First-principles data

Q: What does r2SCAN0+SOC give for orthorhombic Al₅P₂As₂Sb [Imm2]?
A: The computed band gap is 2.09 eV.

Task: estimate the HSE06 hybrid DFT result for orthorhombic AlGa₂InAs₄ [Amm2].
Answer: computed band gap 1.21 eV

Task: estimate the HSE06 hybrid DFT result for rhombohedral AuBa₂Sb [R3̄m].
Answer: computed band gap 0.98 eV

Task: estimate the HSE06 hybrid DFT result for monoclinic Sr₂Sb₅As [Cm].
Answer: computed band gap 0.27 eV

Q: What does r2SCANh give for cubic PdScP [F4̄3m]?
A: The computed band gap is 1.06 eV.

Q: What does HSE06 hybrid DFT give for monoclinic Ga₂Au₂Se₃S [Cm]?
A: The computed band gap is 2.15 eV.

Task: estimate the HISS result for triclinic AlInCu₂SeS₃ [P1].
Answer: computed band gap 2.57 eV

Q: What does optB88-vdW give for trigonal copper gallium diselenide [P3m1] (lattice fixed to that of CuInSe₂)?
A: The computed band gap is 0.00 eV.
When unstrained CuGaSe2 (chalcopyrite, I-42d) is measured, the band gap is 1.68 eV (300 K).

Q: What does DFT (PBEsol) give for rhombohedral Pb₄S₃Se [R3m] (remark: doubtful: the cells may differ in a second way, such as a distortion that only some of them made, so their differences needn't come from the stated change)?
A: The computed band gap is 1.06 eV.

Task: estimate the DFT (PBEsol) result for monoclinic GePbCSn [Cc] (at 5 gigapascals).
Answer: computed band gap 0.00 eV

Q: What does DFT-LDA give for rhombohedral HgMg₄S₂Se₃ [R3m] (shear strain of +2.4% between the [112̄0] and [0001] directions)?
A: The computed band gap is 0.61 eV.

Task: estimate the r2SCAN meta-GGA result for monoclinic CuBeF₄ [P2₁/c] (remark: doubtful: two programs disagree under PBEsol).
Answer: computed band gap 1.39 eV

Task: estimate the r2SCAN+SOC result for orthorhombic niobium disilicide [Cmcm].
Answer: computed band gap 0.00 eV
Experiment gives NbSi2 (phase not stated) a band gap of 0 eV (metallic, no gap).

Task: estimate the HSE06 hybrid DFT result for tetragonal PtV [P4/nmm].
Answer: computed band gap 0.00 eV

Q: What does r2SCAN meta-GGA give for rhombohedral TaLaBa₂O₆ [R3̄] (biaxial ε_∥ = -2%, (0001) plane)?
A: The computed band gap is 4.24 eV.

Q: What does v2-sregTM give for monoclinic VAg₂PO₆ [C2/m] (biaxial ε_∥ = -1%, (010) plane)?
A: The computed band gap is 1.78 eV.

Task: estimate the rVV10 result for monoclinic MnCd₂I₅Cl [Cm].
Answer: computed band gap 1.14 eV

Task: estimate the DSH result for monoclinic PbSi₄O₉ [C2].
Answer: computed band gap 6.47 eV

Q: What does HSE06 hybrid DFT give for orthorhombic TiWHf₂Si₄ [Pmm2] (lattice fixed to that of Nb₂WTiSi₄)?
A: The computed band gap is 0.00 eV.

Q: What does HISS give for orthorhombic VTaNb [Imma]?
A: The computed band gap is 0.00 eV.

Task: estimate the r2SCAN meta-GGA result for Au2ZnGeS4 [I-42m] (remark: doubtful: the gap is so narrow that the bands may be crossed or inverted).
Answer: computed band gap 0.03 eV

Task: estimate the HSE06 hybrid DFT result for orthorhombic perovskite magnesium titanate [Pnma].
Answer: computed band gap 4.04 eV
When MgTiO3 (R-3) is measured, the band gap is 3.7 eV (298 K).

Q: What does HSE12s give for hexagonal hafnium diboride?
A: The computed band gap is 0.00 eV.
Measurements on HfB2 (P6/mmm) find a band gap of 0 eV (a metal, no gap).

Task: estimate the HISS result for Na3TaSeS3 [Cm].
Answer: computed band gap 3.91 eV